crystal  space group  case  method  remark  result  measured
Th3B2C3  P2/m  (110) surface plane, film thickness 10.4 Å  DFT (r2SCAN)  -  electronic DOS in a window of about ±0.2 eV centered on the Fermi energy 0.299 states/eV per atom  -
millerite (NiS)  -  -  DFT-LDA  -  electronic DOS in a window of about ±0.4 eV centered on the Fermi energy 0.487 states/eV per atom  -
PtNiAl3  P3m1  (11-20) surface plane, film thickness 8.3 Å  DFT-LDA  doubtful: it includes the strain energy of another functional's geometry  γ_surf 1.78 J m-2  -
CuSnO2  P4mm  2D sheet, 3-layer  PBE+D3(BJ)  doubtful: the k-mesh, or the interpolation on it, may be too coarse  work function Φ 4.95 eV  -
Mo3Ag  P2/m  Ag_Mo[0] (14-fold site), 24-atom simulation cell  DFT (r2SCAN)  -  electronic DOS in a window of about ±0.4 eV centered on the Fermi energy 0.707 states/eV per atom  -
KF  -  (110) thin film, thickness of about 11 Å, with substitution of the outermost K by Na  DFT (PBEsol)  -  IP 6.27 eV  -
AlGaAs2  P4/mmm  -  DFT (PBE)  -  V/N 19.2 Å3/atom  -
CuPt-ordered InAlP2  R3m  -  DFT (PBEsol)  -  V/N 22.8 Å3/atom  -
zinc blende CdSe  -  -  GLLB-SC  -  calculated E_gap 1.30 eV  band gap 1.7 eV (sphalerite, 300 K, direct)
orthorhombic tridymite (SiO2)  C2221  (110) surface, 4.4 Å film  DFT (PBE)  -  EA 2.90 eV  SiO2 (amorphous): electron affinity 0.9 eV (300 K, approximate)
In2NAs  P3m1  -  AM05  -  calculated E_gap 0.00 eV  -
CuSbS2  Pnma  (100) surface, 9.0 Å film  DFT (PBEsol)  -  IP 5.14 eV  CuSbS2 (Pnma): ionisation energy 4.98 eV (surface cleaned in vacuo, no thermal treatment, Sb- and S-rich surface, XPS)
CdZnTe2  P3m1  Al_Zn, site fraction 1/9  DFT (PBE)  -  lattice constant a 4.549 Å; length of lattice vector c 7.431 Å; mean dopant–neighbour distance over the 4 closest atoms 2.732 Å; change in average atomic volume 1.224 %  -
InGaAlP3  P3m1  Al_i[0], 24-atom simulation cell  DFT-LDA  doubtful  net magnetic moment of the simulation cell (spin only) 0.001 Bohr magnetons; largest local magnetic moment (spin contribution) 0.000 Bohr magnetons  -
SiC  R3m  B_Si, +2% (111) epitaxial strain, dopant fraction 1/16  DFT (PBEsol)  -  lattice constant a 3.144 Å; length of lattice vector c 7.446 Å; mean dopant–neighbour distance over the 4 closest atoms 1.775 Å; change in average atomic volume -0.971 %  -
ScAlN2  Pna2_1  Vac_N[0] (site 1 of 2), 32-atom cell, chemical potentials of the pure elements  SevenNet-0 (machine-learned potential)  -  formation energy 4.46 eV  -